Simulation summary

| compound | space group | system | functional | remark | ΔE_sub [eV] |
|---|---|---|---|---|---|
| TaCuRb2Se4 | No. 2 | zinc incorporated on the copper sublattice (Zn_{Cu}), 1 in 4 | MACE-MPA-0 (machine-learned potential) | - | -0.1 |
| CuAu-ordered copper indium sulfide | No. 115 | gold incorporated on the indium sublattice (Au_{In}), 1 in 8 | BLYP | doubtful: it includes the strain energy of another functional's geometry | 2.2 |